Crystal & Symmetry & Functional & Wavelength (dip in reflectance) [nm] & Reflectance (dip in reflectance) [%] \\
\hline
tetragonal Mg$_{2}$Au$_{2}$Sn & P4/mbm & r²SCAN & 630 & 75 \\